crystal, symmetry, system, method, remark, ionization potential [eV]
InGaP2, P3m1, "(11-20) surface, 4.0 Å film", PBE, -, 5.66
Sc2Ge2S5, P-3m1, "sheet, 1 layer", r²SCAN+rVV10, -, 6.15
hafnium silicate, Cmmm, "(010) face, 13.0 Å slab", PBE, -, 7.31
LiNa2O6Rh3, C2/m, "(010) face, 9.4 Å slab", r²SCAN+D3(BJ)-ATM, -, 3.63
gallium niobate, Cmmm, "(010) face, 10.0 Å slab", PBEsol, -, 7.24
HfO4Sn, P21/c, "(010) face, 4.8 Å slab", r2SCAN, -, 8.08
α-cristobalite germanium dioxide, P41212, "(001) face, 7.3 Å slab", HSE06@PBE, -, 9.52
SnGeHf2O6, -, "Zr substituting for Hf in a sheet, 1 in 6", PBEsol, doubtful, 5.91
yttrium phosphate, -, "film with its surfaces parallel to the (100) planes, approx. thickness 10 Å, S instead of the outermost O", LDA, -, 5.36
rutile-type ZrO2, P42/mnm, "(100) surface, 9.8 Å film", r2SCAN, -, 7.93
SnSSe, Cm, "sheet, 2 layers", LDA, doubtful, 6.25
Hf4S5Se3, Cm, "nanosheet, 2L", rev-vdW-DF2, -, 6.03